(010)-oriented NiPS surface in P2_1/c, no. 14, 10.9 Å film | DFT-PBEsol | density of states within about 0.2 eV of the Fermi level 0.336 states/eV per atom
Cu2YMg2Ge2 in R-3m, no. 166 | BEEF-vdW | density of states within about 0.2 eV of the Fermi level 0.231 states/eV per atom
Ni4S in P-42_1c, no. 114 | MS1 | density of states within about 0.2 eV of the Fermi level 0.810 states/eV per atom
(10-11)-oriented Ag2Ti surface in P6/mmm, no. 191, 8.9 Å film | DFT-PBEsol | density of states within about 0.2 eV of the Fermi level 1.078 states/eV per atom
(110)-oriented W5Ta3 surface in P4/mmm, no. 123, 11.3 Å film | HISS | density of states within about 0.2 eV of the Fermi level 0.514 states/eV per atom
(110)-oriented BiIn2Te surface in Cmcm, no. 63, 9.1 Å film | hybrid DFT (HSE06) | density of states within about 0.2 eV of the Fermi level 0.240 states/eV per atom
Ag2AuPt in C2/m, no. 12 | hybrid DFT (HSE06) | density of states within about 0.2 eV of the Fermi level 0.286 states/eV per atom | mean Fermi velocity 10.57 10⁵ m/s
SnNi2Pu2 in P4/mbm, no. 127 | DFT-PBEsol (remark: not the ground state) | density of states within about 0.2 eV of the Fermi level 3.065 states/eV per atom | spin polarisation near the Fermi level 83.84 % | largest spin moment on one atom 4.610 μB
InPd4Sb3, (010) film, about 11 Å thick (on the ordered crystal's own axes), with P for the outermost Sb | DFT (r2SCAN) | density of states within about 0.2 eV of the Fermi level 0.410 states/eV per atom
(010)-oriented Cu2NiRh surface in C2/m, no. 12, 6.4 Å film | BLYP | density of states within about 0.2 eV of the Fermi level 1.223 states/eV per atom | spin polarisation near the Fermi level -40.53 % | largest spin moment on one atom 0.713 μB
(010)-oriented W2ZrHfC4 surface in C2/m, no. 12, 6.3 Å film | hybrid DFT (HSE06) (remark: doubtful) | density of states within about 0.2 eV of the Fermi level 0.376 states/eV per atom
ScZrRuGa in P4mm, (110) surface, 11.5 Å film | rev-vdW-DF2 | density of states within about 0.2 eV of the Fermi level 0.665 states/eV per atom
(010)-oriented AuCoHf2 surface in P2_1/m, no. 11, 6.2 Å film | HSEsol | density of states within about 0.2 eV of the Fermi level 0.599 states/eV per atom
IrPt8 in I4/mmm | vdW-DF2 | density of states within about 0.2 eV of the Fermi level 1.820 states/eV per atom
Zn2Pt2La in I4/mmm, no. 139 | HISS | density of states within about 0.2 eV of the Fermi level 0.356 states/eV per atom
SnInPd4Ca2, (10-10) thin film, about 8 Å thick, with Eu for the outermost Ca | DFT-PBEsol | density of states within about 0.2 eV of the Fermi level 1.162 states/eV per atom | spin polarisation near the Fermi level 57.96 % | largest spin moment on one atom 6.833 μB